DFT results

the gas-phase dissociative ionization e⁻ + Co(allyl)(CO) → Co(CO)⁺ + allyl + 2 e⁻ was studied in PBE0-D3(BJ)//ωB97X-D3(BJ) (remark: not checked against measurements), where its thermochemical threshold energy at 0 K equals 9.47 eV. A complex of carbon in an interstitial position and antimony at a substitutional site (C$_{i}$–Sb$_{Si}$) in c-Si (charge +2, spin 1/2, about Cs symmetry, nucleus: Si with 4 Si at 2.33 to 2.36 Å, 3.36 Å from the atom with the most spin, mean of 2 alike) was studied in HSE06, where its net spin on the atom (in its Voronoi cell) equals 0.036 electrons, its net s spin on the atom (in its PAW sphere) equals 0.003 electrons, its net p spin on the atom (in its PAW sphere) equals 0.015 electrons and its net d spin on the atom (in its PAW sphere) equals 0.001 electrons. Within a collision-limit estimate on ωB97M-V//PBE0-D3(BJ), the gas-phase reaction SnCl(OH)3 → SnCl(OH)2 + OH (remark: not checked against measurements) is found to have a log10 of an upper bound on the high-pressure rate constant in s⁻¹ (200 °C) of -22.4, a log10 of an upper bound on the high-pressure rate constant in s⁻¹ (300 °C) of -15.4 and a log10 of an upper bound on the high-pressure rate constant in s⁻¹ (400 °C) of -10.5. Within RPBE//r²SCAN+rVV10, the removal of one surface atom as H2O(g) on rearranged OH-terminated amorphous SiO$_{2}$ after adsorption of 0.7 HF/nm² (lateral cell area of 1.45 nm²) (remark: not checked against measurements; a rebuilt layer, which a real surface needn't reach; an upper bound; one patch of a glass that a learned potential made) is found to have a removal energy (at the easiest site found, with any ligands taken from the surface) of 0.74 eV. Within harmonic transition-state theory on rev-vdW-DF2, the reaction SiF* → F* + Si* on Si-terminated C54-TiSi2(111) precovered with 8.8 Si per nm² (simulation cell of 1.36 nm² in the surface plane) (remark: this method missed its lab check on clean surfaces' barriers) is found to have a log10 of the forward rate constant in s⁻¹ (200 °C) of 2.1, a log10 of the forward rate constant in s⁻¹ (300 °C) of 4.0, a log10 of the forward rate constant in s⁻¹ (400 °C) of 5.3 and a log10 of the backward rate constant in s⁻¹ (300 °C, per site at unit coverages) of 4.7. Within HSE06, interstitial O in a stack of amorphous SiO$_{2}$ sandwiched between Mo(110) electrodes, with an excess of 1.8 O per nm² (interface 1, 7.6 Å from the electrode's outermost plane, within the amorphous SiO$_{2}$, 8.9×10¹³ per cm²) (remark: one site in one model; the defect moves or rebonds away from this site; includes another atom's leaving its site; includes a wider rearrangement of the stack; a lone defect's would differ; only one void was searched; not checked against measurements) is found to have a formation energy at the electrode's Fermi level (against O2 molecules) of -3.61 eV. The reaction Ru(EtCp)2 → C14H17Ru* + H* (by C-H scission; Ru(EtCp)2 = bis(ethylcyclopentadienyl)ruthenium) at a full inhibitor layer of butanethiol (bound by BuSH → C4H9S* + ½ H2; 5.7 per nm²) on Ru(0001) (clean surface) (10 Pa gas pressure, 1.57 nm² cell) was studied in transition-state theory on r²SCAN+rVV10 (remark: not checked against measurements; a structure isn't fully relaxed; from a constrained structure, not a true saddle; the final products' energy is unknown; with estimated vibrations), where its log10 of the net rate per site in s⁻¹, ignoring competing reactions (150 °C) equals -53.7, its log10 of the net rate per site in s⁻¹, ignoring competing reactions (250 °C) equals -43.7 and its log10 of the net rate per site in s⁻¹, ignoring competing reactions (350 °C) equals -36.9. The reaction Si-H* + AlMe2(OiPr) → Si-AlMe(OiPr)* + CH4 (ligand exchange on a hydrogen-ended surface) on Si$_{0.5}$Ge$_{0.5}$(100)-(2×1):H surface (one H per dimer atom) (1.22 nm² slab cell) was studied in ωB97M-V//r²SCAN+rVV10 with a CCSD(T) cluster correction (remark: not checked against measurements; one random arrangement of the alloy), where its adsorption energy before reaction (negative if bound) equals -0.64 eV, its reaction energy (from the separated reactants to the separated products) equals -0.86 eV, its reaction energy (from the separated reactants to the adsorbed products, before desorption) equals -1.08 eV and its desorption energy of the gaseous product equals 0.22 eV. the decomposition of surface-bound HCOOH to surface-bound COOH and H on Mo(110) with 5.3 coadsorbed Br atoms per nm² (simulation cell of 1.12 nm² in the surface plane) was studied in optB88-vdW//rev-vdW-DF2 (remark: the same calculation in rev-vdW-DF2 missed its lab check on clean surfaces' barriers; the barrier may be too high, as the path starts above the reactants' lowest state; the layer rearranges into a higher form than its reference, and a lower one may exist; any barrier to entering the layer is left out), where its energy of the transition state relative to the gas-phase reactant equals -0.60 eV. Mg on Si's site in β-Si3N4 [P63/m] (charge 0, spin 1, about Cs symmetry, nucleus: N with 2 Si at 1.73 Å and 1 Mg at 2.02 Å, 3.09 Å from the atom with the most spin) was studied in HSE06, where its net p spin on the atom (in its PAW sphere) equals 0.460 electrons. the reaction CH2CCH2* → CH2CCH* + H* on Al-terminated θ-CuAl2(001) was studied in rev-vdW-DF2 (remark: not checked against measurements), where its reaction energy (each species adsorbed separately) equals 0.28 eV. Within rev-vdW-DF2, a vacancy of Se in free-standing monolayer 2H-WSe2 (remark: such values missed their lab check) is found to have a transition level above valence band (0/-1) of 1.50 eV, a transition level below conduction band (0/-1) of 0.10 eV and a transition level relative to the vacuum level (0/-1) of -3.82 eV. Within scalar-relativistic r²SCAN, the S + Nb system (two neutral atoms in free space) (most stable electronic state found within the spin-unrestricted approach) is found to have an expectation value of S² (1.1 Å apart) of 0.76, an expectation value of S² (1.2 Å apart) of 1.76, an expectation value of S² (1.3 Å apart) of 3.76, an expectation value of S² (1.4 Å apart) of 3.76, an expectation value of S² (1.5 Å apart) of 3.76 and an expectation value of S² (1.6 Å apart) of 3.76. An antimony atom occupying a silicon lattice site (Sb$_{Si}$) in FeSi-type RuSi [P2$_{1}$3, No. 198] (dopant-favourable growth limit, (Δμ_Sb, Δμ_Si) = (-0.43, -1.32) eV with respect to the elements) was studied in r²SCAN with HSE06 band edges (remark: an unsure finite-size correction; not checked against measurements), where its formation energy with Fermi level at valence band top (charge +1) equals 1.08 eV, its formation energy with Fermi level at valence band top (charge 0) equals 1.72 eV and its formation energy with Fermi level in mid gap equals 1.45 eV. Within PBEsol, wurtzite MgO with 5 Be for Mg in 16 formula units (a single unstressed quasi-random cell) (remark: not checked against measurements; the wurtzite cell's phonons weren't tested) is found to have an energy relative to the rock-salt phase of -0.7 meV per formula unit. The reaction O-H* + Si3H8 → O-SiH(SiH3)2* + H2 on amorphous Al$_{2}$O$_{3}$ with 7.2 OH per 100 Å² of surface (10 Pa gas pressure, 1.11 nm² cell) was studied in transition-state theory on rev-vdW-DF2//r²SCAN+rVV10 (remark: this method missed its lab check on sticking probabilities; a higher saddle may lie on the way; includes a surface proton's move; one patch of a glass that a learned potential made; other bonds change too; the slab has a lower form), where its log10 of the net rate per site in s⁻¹, ignoring competing reactions (150 °C) equals -4.2, its log10 of the net rate per site in s⁻¹, ignoring competing reactions (250 °C) equals -3.7, its log10 of the net rate per site in s⁻¹, ignoring competing reactions (350 °C) equals -3.4 and its log10 of the net rate per site in s⁻¹, ignoring competing reactions (450 °C) equals -3.1. Within ωB97M-V//ωB97X-D3(BJ), gaseous MgH (name: magnesium monohydride) is found to have a Mg 3s share of the orbital emptied by vertical ionization of 57 %, a H 1s share of the orbital emptied by vertical ionization of 28 %, a share of the orbital emptied by vertical ionization that lies outside the free atoms' occupied shells of 14 % and a root-mean-square radius of the orbital emptied by vertical ionization of 1.9 Å. An O atom (bonded to 1 In, 2 Ga and 1 Zn; 3.87 Å from the defect) at an O vacancy holding one H (charge -1; as H on metal; the missing O was bonded to 3 Ga; nearest metals Ga at 1.4 Å, Zn at 2.0 Å, Ga at 2.3 Å, Zn at 3.0 Å and Ga at 3.2 Å) in amorphous InGaZnO_x (In/Ga/Zn molar ratio 1/2/1) was studied in r2SCAN (remark: not checked against measurements; a learned potential made the glass; metals trap two of the electrons, and in HSE06 such forms are almost never as stable as charge +1; without the cell's charged background, about 0.2 eV higher per unit of positive charge; with the core hole its sign may differ), where its initial-state O 1s binding-energy shift (relative to its element's mean in the defect-free film) equals -0.19 eV and its initial-state O 1s binding-energy shift (relative to the same atom without the defect) equals 0.04 eV. CH$_{3}$CCH(a) → CH$_{2}$CCH(a) + H(a) on the W(110) facet was studied in harmonic transition-state theory on optB88-vdW//rev-vdW-DF2 (remark: the same calculation in rev-vdW-DF2 missed its lab check on barriers), where its log10 of the forward rate constant in s⁻¹ (200 °C) equals 6.1, its log10 of the forward rate constant in s⁻¹ (300 °C) equals 7.3, its log10 of the forward rate constant in s⁻¹ (400 °C) equals 8.1, its log10 of the backward rate constant in s⁻¹ (300 °C, per site at unit coverages) equals 7.8 and its log10 of the reaction probability per collision from the gas (300 °C) equals 0.0. The reaction Ru(EtCp)2 → C14H17Ru* + H* (by C-H scission, on the surface's metal atoms; Ru(EtCp)2 = bis(ethylcyclopentadienyl)ruthenium) at a full inhibitor layer of pivalic acid (bound by tBuCOOH → C5H9O2* + ½ H2; 3.9 per nm²) on bare TiN(100) (1.78 nm² cell) was studied in optB88-vdW//r²SCAN+rVV10 (remark: not checked against measurements; from a constrained structure, not a true saddle; its electronic state is in doubt; the reference layer relaxed to a lower form), where its activation barrier (from the adsorbed state) equals 3.16 eV. Within ωB97M-V/C-PCM//B3LYP-D4, Ge–Si bond cleavage in Ge(SiH$_{3}$)$_{3}$-SiH$_{3}$ (a cluster model of SiGe) by HF$_{2}$⁻ in aqueous solution (1 M etchant, +3 explicit H2O, direct reaction, no adduct formed) (remark: this method missed its lab check; ωB97M-V's barriers for Ge and SiGe are far above those from measured etch rates) is found to have a Gibbs energy barrier at 25 °C (largest rise from the reactants or any minimum reached first) of 185.1 kJ/mol and a log10 of the Eyring rate per bond in s⁻¹ (25 °C, 1 mol/L of etchant) of -19.6. Within rev-vdW-DF2//r²SCAN+rVV10, the reaction In(CH3)3(g) + NH2* → NH(In(CH3)2)* + CH4(g) (exchange with a surface group; the two bonds swap partners) at a surface In atom on InN(0001) with co-adsorbed H on surrounding sites (H-covered to 0.75 monolayer, next to an H-covered In, 1.30 nm² periodic surface cell) (remark: not checked against measurements; the surface rearranged as it relaxed) is found to have an adsorption energy before reaction (negative if bound) of -0.46 eV, a reaction energy (from the separated reactants to the separated products) of -1.10 eV, a reaction energy (from the separated reactants to the adsorbed products, before desorption) of -1.36 eV and a desorption energy of the gaseous product of 0.27 eV. Within ωB97M-V//ωB97X-D3(BJ), the appearance of F⁺ from gaseous CF$_{3}$COF under electron impact (co-products: CF$_{3}$CO + 2 e⁻) (parent molecule: trifluoroacetyl fluoride) is found to have a thermochemical threshold energy at 0 K of 22.53 eV. A Ga atom (bonded to 4 O; 3.82 Å from the defect) at an O vacancy holding two H (charge +2; as one H on metal and a hydroxyl; the missing O was bonded to 1 In, 1 Ga and 1 Zn; nearest metals Zn at 1.9 Å, In at 2.1 Å, Ga at 2.7 Å, Zn at 3.4 Å and Zn at 3.4 Å) in a-InGaZnO$_{4}$ at a low density of 5.53 g/cm³ was studied in HSE06 on r²SCAN geometries (remark: such values missed their lab check; a learned potential made the glass), where its quadrupole coupling C_Q of ⁷¹Ga equals 18.9 MHz.